Simulation summary

| formula | system | functional | remark | result |
|---|---|---|---|---|
| gas-phase reaction PtCl2(CO)2 → PtCl2(CO) + CO | - | a collision-limit estimate on ωB97M(2)//PBE0-D3(BJ) with Lindemann falloff | not checked against measurements | log10 of an upper bound on the rate constant in s⁻¹ (300 °C, in 100 Pa of N2) 0.0 |
| amorphous In-Ga-Zn oxide (In:Ga:Zn = 5:1:6) | In atom (bonded to 5 O and 1 H; to 5 O without the defect; 2.18 Å from the defect) at interstitial H (charge -1; as H on metal; nearest metals In at 1.9 Å, In at 2.0 Å, In at 2.2 Å, Zn at 2.9 Å and In at 3.5 Å) | r2SCAN | such values missed their lab check, which had only other elements; a learned potential made the glass; usually not the lowest form at this charge; includes a lasting rearrangement of the glass | quadrupole coupling C_Q of ¹¹⁵In -267 MHz; field-gradient asymmetry η 0.58 |